## CH3CH(CH3)OH(ads) on Mo(110) precovered with cyclopentadienyl (Cp) groups at 2.3 per nm², 1.75 nm² surface supercell
RPBE//rev-vdW-DF2 results
remark: the same calculation in rev-vdW-DF2 missed its lab check on clean surfaces; the clean surface's cell may differ in width
change in adsorbate binding energy from the clean surface (positive = weakened, negative = strengthened): 0.66 eV

## TiSi2 [Cmcm], (100) cleavage, C49 phase with a < c < b, cleaved so that one atomic plane's atoms go partly to each side, leaving 1 Ti and 1 Si per cell on top of one surface and 1 Ti and 3 Si per cell on the other
DFT-r2SCAN results
remark: r2SCAN probably overstates the clean faces' magnetism; this cut was chosen for its relaxed work, and a flat one may break fewer bonds
rigid-body separation energy E_sep at a crack opening of 0.15 Å: 0.133 J m⁻²
rigid-body separation energy E_sep at a crack opening of 0.3 Å: 0.443 J m⁻²
rigid-body separation energy E_sep at a crack opening of 0.45 Å: 0.856 J m⁻²
rigid-body separation energy E_sep at a crack opening of 0.6 Å: 1.310 J m⁻²
rigid-body separation energy E_sep at a crack opening of 0.8 Å: 1.902 J m⁻²
rigid-body separation energy E_sep at a crack opening of 1.05 Å: 2.532 J m⁻²

## NbN [P-6m2], Sn on N's site, rich limits set by the pure elements or spontaneous vacancies, ignoring other compounds
optB86b-vdW on r2SCAN geometries results
remark: not checked against measurements
defect formation energy of dissolved Sn, Nb-rich chemical potentials, bulk Sn reference: 8.45 eV
defect formation energy of dissolved Sn, N-rich chemical potentials, bulk Sn reference: 11.12 eV

## the transition state in the aqueous cleavage of the Ta-O bond of TaO(OH)2-OTaO(OH)2 (a cluster model of Ta2O5) by water, 6 further explicit waters, in pure water, hydrolysis; at this point: Ta-O breaks
ωB97M-V/SMD//B3LYP-D4 results
Wiberg bond index (WBI) for the Ta-O bond to the departing group: 0.07
intrinsic atomic orbital (IAO) charge on the Ta center: 1.94 e
IAO atomic charge on the departing O atom: -0.83 e

## reaction Ni(tmeda)(C2H4)Cl* → Ni(tmeda)Cl* + C2H4* on Ni(111), tmeda: tetramethylethylenediamine
harmonic transition-state theory on optB88-vdW//rev-vdW-DF2 results
remark: the same calculation in rev-vdW-DF2 missed its lab check on barriers; the path may rise further; only an estimate, as no saddle converged; further bonds break past the saddle
log10(k_f/s⁻¹) at 200 °C: 9.7
log10(k_f/s⁻¹) at 300 °C: 10.3
log10(k_f/s⁻¹) at 400 °C: 10.7
log10 of the backward rate constant in site⁻¹ s⁻¹ at 300 °C and unit coverages: 3.7

## 4H-SiC [P6_3mc], vanadium atom occupying a Si lattice site, 4H polytype, charge 0, spin 1/2, on the quasi-cubic site of Si, about Cs symmetry, nucleus: Si with 4 C at 1.87 to 1.89 Å, 3.09 Å from the atom with the most spin, mean of 2 alike, the lower in isotropic coupling's size of 2 such
PBEsol on HSE06 geometries results
remark: a mean over unlike nuclei or directions; not a gapped ground state in this method; the isotropic part lacks core polarization
Si-29 contact hyperfine constant: -12.0 MHz
²⁹Si dipolar hyperfine coupling T (A∥ = a_iso + 2T): -0.49 MHz

## α-quartz SiO2, B interstitial defect (B_i), μ_tot(q = +1) = 0 μB, μ_tot(q = 0) = 1 μB, q = +1 in a metastable atomic configuration
DFT-r2SCAN results
remark: one charge is never the lowest (negative U); from an extrapolated curve; such barriers missed their lab check, and real ones can be far lower
electron capture barrier E_b (classical, CCD, initial charge state q = +1): 0.24 eV

## an extra Rh atom in amorphous TeO2, charge +1, mean over cells
DFT-r2SCAN results
remark: a learned potential made the glass
Bader charge on the rhodium (Rh) atom at the migration transition state: 0.54 e
net spin moment at the transition state of migration: 0.0 Bohr magnetons
shortest interatomic distance to Rh at the migration transition state: 2.02 Å
strain energy of the glass at the transition state of migration: 2.37 eV

## an α-In2Se3-type monolayer of In2SSe2 (S-In-Se-In-Se from the bottom), relaxed from a polar start, fourfold metal below and sixfold above
HSE06 on r2SCAN+rVV10 geometries results
remark: not checked against measurements; another form is lower than the polar one
calculated E_gap: 1.26 eV

## Si(111), with one H on each top Si atom, then modified (added HF: 1.7 per nm²), recoil ejection of Si from the surface, kick along the outward normal to the Si atom and not to its ligands, which has 1 Si-Si, 2 Si-F and 1 Si-H bonds to the surface or its ligands and lies 0.65 Å below the highest atom, 1.15 nm² cell at 0 K, one trajectory after a recoil of 5.19 eV
r2SCAN molecular dynamics results
remark: may be off, as the trajectory didn't conserve energy well
potential energy change at 21.96 fs: 2.55 eV
potential energy change at 49.67 fs: 3.16 eV
potential energy change at 81.43 fs: 3.44 eV
potential energy change at 118 fs: 4.16 eV

## the reaction SiH2Cl2* → SiH2Cl* + Cl* on Si-terminated NbSi2(10-12) precovered with 13.7 Si per nm², 1.53 nm² cell
optB88-vdW//rev-vdW-DF2 results
remark: the same calculation in rev-vdW-DF2 missed its lab check on clean surfaces' barriers; the layer has a lower arrangement that the search missed
barrier height from the adsorbed reactant to the transition state: 0.66 eV
apparent activation energy relative to the gas-phase reactant: 0.12 eV

## V_O+H complex in a-InSiO with In:Si = 14:1
DFT-r2SCAN results
remark: a learned potential made the glass; not checked against measurements; the RPA puts such levels lower in energy; some of its traps are shallow in r2SCAN, and may ionise in a larger cell; leaves out sites that trap nothing; at some sites another trap is over 1 eV lower
site-to-site standard deviation of the +1/-1 thermodynamic transition level: 0.41 eV
standard deviation among sites of the charge-state transition level (+1/-1), after any energetically downhill hop in either charge state: 0.45 eV

## zircon-type HfSiO4, Fe atom occupying a Hf lattice site (Fe_Hf), global-minimum configuration found for each charge state
DFT-HSE06 results
remark: the spin is unsure; not checked against measurements
V_rel (q = 0): -2.1 Å3

## hydroxyl-terminated α-Al2O3(0001) (15.3 μ-OH/nm²), band of the bend of OH bonded to two Al (mixed with the bend of OH bonded to two Al and Ru; the lower in wavenumber of 2 such; one mode per cell) at the reacting site after the step O-H* + RuCp2 → O-Ru(C5H5)* + CpH, 1.4 nm² supercell
rev-vdW-DF2 results
remark: such values missed their lab check in r2SCAN+rVV10; the product may have lower forms; less sure, as it couples to atoms that were held
harmonic wavenumber: 597 1/cm

## carbon substituting for oxygen together with added fluorine near the amorphous HfO2/amorphous InGaZnO4 interface, in the amorphous InGaZnO4, 6.1 Å away from interface 1
DFT-r2SCAN results
remark: one site in one model; includes a wider rearrangement of the stack; an unsure charge correction; not checked against measurements
defect passivation energy, F2 molecule reference, mid-gap Fermi level of amorphous InGaZnO4 (negative = energy released): -3.29 eV
reaction energy for passivating the defect with HF and liberating 1/2 H2, Fermi level at the middle of the amorphous InGaZnO4 band gap (exothermic negative): -0.47 eV

## a-InGaZnO4 with 6.9 surface OH sites per nm², band of the O-H stretch of OH bonded to Ga (one mode per cell) at the reacting site before the step O-ZrCl3* + H2O → O-ZrCl2(OH)* + HCl (earlier: ZrCl4 binds at O-H and loses Cl as HCl), 1.2 nm² supercell
r2SCAN+rVV10 results
remark: such values missed their lab check in r2SCAN+rVV10; one small patch, and a learned potential made the glass; other bonds also changed, which the equation doesn't show
harmonic wavenumber: 3798 1/cm
Morse-corrected vibrational frequency: 3612 1/cm
harmonic wavenumber with deuterium substituted for hydrogen: 2765 1/cm

## thermal ALD of ZrAl3 on Al-terminated D023-ZrAl3(110) from ZrCpCl3, then Al(CH3)2Cl, then H2, doses: 10 Pa for 2 s then 100 Pa for 10 s then 100 Pa for 10 s, with 5 s purges
a mean-field microkinetic model on r2SCAN+rVV10//rev-vdW-DF2 (worse than guessing on published processes) results
remark: this model missed its lab check; the model has no sink for the precursor's carbon, so any that stays limits growth; the cycles deposit an excess of the co-reactant's metal, with solid C favoured; the co-reactant alone keeps depositing its own metal
net Al gain per ALD cycle at a substrate temperature of 400 °C: 42 atoms/nm²
net Zr gain per ALD cycle at a substrate temperature of 400 °C: 0.00 atoms/nm²

## GaF3(01-12) surface at its five-coordinated site, ligand transfer F* + NbCl5 → Cl* + NbFCl4, which hands Cl to a top Ga atom (originally bonded to 5 F), surface unit cell of 2.01 nm²
HSE06-D3(BJ)//r2SCAN+rVV10 results
remark: r2SCAN+rVV10 missed its lab check on barriers; a lower path may exist; no saddle was found; the ligand ends on another atom
activation energy from the adsorbed state: 1.22 eV

## P diffusion along the Σ5 twist grain boundary on the (001) plane of fcc Rh
DFT-PBEsol results
remark: the same calculation in r2SCAN missed its lab check
migration barrier of the P_Rh–V_Rh complex in the [310] direction: 0.84 eV
migration barrier of the P_Rh–V_Rh complex in the [-130] direction: 0.83 eV
activation energy for migration of the P interstitial or interstitialcy along [310]: 1.25 eV

## reaction SiHCl3* → SiHCl2* + Cl* on Si-terminated tetragonal MoSi2(112) precovered with 3.6 (Cp) per nm², 1.65 nm² surface supercell
harmonic transition-state theory on optB88-vdW//rev-vdW-DF2 results
remark: the same calculation in rev-vdW-DF2 missed its lab check on clean surfaces' barriers; the barrier may be too high, as the path starts above the reactants' lowest state; the layer rearranges into a higher form than its reference, and a lower one may exist; the search may have missed a lower arrangement of the layer; DFT didn't follow the whole path
log10(k_f/s⁻¹) at 200 °C: -7.1
log10(k_f/s⁻¹) at 300 °C: -3.8
log10(k_f/s⁻¹) at 400 °C: -1.5
log10 of the reactive sticking coefficient at 300 °C, neglecting site blocking by the layer: -15.9

## otherwise clean InP(110) surface, reaction C2H5* + H* → C2H6(g) (recombinative desorption) at two bonded surface atoms (In-C2H5 and P-H), surface cell area 1.47 nm²
RPBE//r2SCAN+rVV10 results
remark: not checked against measurements
energy change of reaction, final state = separated products: -0.61 eV
ΔE_rxn (adsorbed products, before desorption): -0.46 eV
energy cost of desorbing the gaseous product from the surface: -0.14 eV

## monoclinic Ga2O3, P atom occupying an O lattice site (P_O), 3-coordinate O site, mean O–Ga bond length 1.87 Å, spin-only moments 1 μB (charge +2) and 0 μB (charge +1), charge +2 in a higher-lying local minimum
DD-r2SCAN + one-dimensional multiphonon theory with HSE06 coupling results
remark: one charge is never the lowest (negative U); the host also self-traps holes; from an extrapolated curve; the repulsion is overstated; such values missed their lab check badly, and real capture can be far faster
direct non-radiative multiphonon capture cross-section for holes at 300 K, defect initially in charge state +1: 1.4e-21 cm²

## isolated Cu atom on Pt(111) precovered with 1/4 monolayer of S
r2SCAN+rVV10 results
remark: the program warned about an electronic state; the added element's arrangement is assumed
nearest-neighbor Pt distance at the saddle point of the minimum-barrier hop: 2.43 Å
z_TS − z_top(clean) for the lowest-barrier hop: 0.39 Å
net Bader charge at the saddle point of the lowest-energy hopping path: 0.44 e
adatom spin moment magnitude (Hirshfeld) at the lowest-barrier hopping saddle point: 0.00 Bohr magnetons

## amorphous-phase Ta3N5, one H2 molecule, most stable site in a single supercell, center 2.43 Å from the nearest unperturbed host atom, shortest guest–host distance d(H–N) = 2.11 Å, static
r2SCAN+rVV10 results
remark: a learned potential made the glass; for the intact gas, which may also react with the glass
maximum guest harmonic frequency in the frozen-host approximation: 4100 1/cm
2nd highest harmonic vibrational wavenumber of the guest in the rigid glass: 730 1/cm
3rd highest guest harmonic frequency in the frozen-host approximation: 600 1/cm
ω_harm of the guest (4th highest mode, fixed host): 540 1/cm
ω_harm of the guest (5th highest mode, fixed host): 440 1/cm
ω_harm of the guest (6th highest mode, fixed host): 390 1/cm

## amorphous In-Zn oxide (In:Zn = 1:2), Zn atom (with a share of the trapped electrons; neighbours O at 1.97, 2.03 and 2.06 Å; nearest metal In at 2.64 Å; 1.96 Å from the defect) at an O vacancy with one H 4.2 Å away (charge -1; as H on metal; the missing O was bonded to 2 In and 2 Zn; the metals nearest to the vacant site are In at 1.6 Å, Zn at 2.0 Å, Zn at 2.5 Å, In at 3.1 Å and Zn at 3.3 Å)
r2SCAN ΔSCF results
remark: not checked against measurements; a learned potential made the glass; it may ionize in a larger cell; metals trap two of the electrons, and in HSE06 such forms are almost never as stable as charge +1; without the cell's charged background, about 0.2 eV higher per unit of positive charge
Zn 2p core-level shift (CLS) from the mean Zn binding energy in the pristine film: 0.00 eV

## reaction Mo(CH3NCH2)(N(CH3)2)* → Mo(N(CH3)2)* + CH3NCH2* on Si-terminated Mo3Si(110) precovered with 14.8 Si per nm², 1.35 nm² surface supercell
rev-vdW-DF2 results
remark: this method puts whole depositions too far uphill; the surface itself rearranges; the layer has a lower arrangement that the search missed
energy change of the surface reaction, each species adsorbed on its own: -0.79 eV

## bare hexagonal La2O3(0001), Cl atom (bonded to 3 La of the surface) of reacted SiMe3Cl (split into C3H9Si (on O) and Cl (on La)), coverage 0.83 per nm²
r2SCAN ΔSCF on r2SCAN+rVV10 geometries results
remark: not checked against measurements; other products may be lower; a little less sure, as it converged slowly
shift in chlorine 2p3/2 binding energy from that of chlorine bonded to silicon in trimethylchlorosilane (TMCS) vapor: -2.96 eV
final-state (screening) part of the Cl 2p3/2 shift (relative to Cl bonded to Si in gaseous SiMe3Cl): -1.55 eV

## clean monoclinic ZrO2(-111) surface, surface Zr atom (bonded to 7 O, and to O of the adsorbate; 1.5 Å below the adsorbate-free surface's top heavy atom) beside intact adsorbed O3, adsorbed at an areal density of 0.75/nm²
r2SCAN ΔSCF on r2SCAN+rVV10 geometries results
remark: its lab check passed, but had no case like this; less sure for a transition metal in a compound
ΔBE(Zr 3d5/2) vs. the substrate peak: 0.02 eV
initial-state term of ΔE_B(Zr 3d5/2) relative to the substrate line: 0.00 eV
final-state relaxation term in BE(Zr 3d5/2) − BE(substrate Zr 3d5/2): 0.02 eV

## O vacancy near the amorphous SiO2/β-Ga2O3(-201) interface, d = 5.8 Å from interface 2 into a-SiO2, local coordination 2 × Si
DFT-HSE06 results
remark: one site in one model; not converged with the cell's size; this method missed its lab check
(+2/0) defect level above E_V of β-Ga2O3: 2.67 eV
transition level below conduction band of β-Ga2O3 (+2/0): 1.52 eV
(+2/0) charge transition level above the a-SiO2 VBM: 3.21 eV
depth of the (+2/0) defect level below the conduction band edge of amorphous SiO2: 4.26 eV

## the reaction H2O* + Cl* → HCl* + OH* on Ni/Si-terminated NiSi(010) (axes b < a < c)
rev-vdW-DF2 results
remark: this method missed its lab check; the top lies below the separated reactants or products
E_TS − E_IS, with the reactants adsorbed separately as the initial state: 0.41 eV

## HF-dosed m-WO3(001), initially clean, at an uptake of 2.8 HF nm⁻², surface unit cell of 1.08 nm²
r2SCAN+rVV10 results
remark: from a provisional projection
average H–O ICOHP of added H bonded to 1 O: -9.12 eV
average H–O ICOBI of added H atoms coordinated to 1 O: 0.73

## cluster of 6 Zn atoms on Co(0001), most favorable adsorption geometry found, cluster unreacted with the surface
r2SCAN+rVV10 results
remark: this method missed its lab check; a larger cell may hold a lower, longer shape; the program warned about an electronic state
energy to remove one atom from the cluster as an isolated adatom: 0.30 eV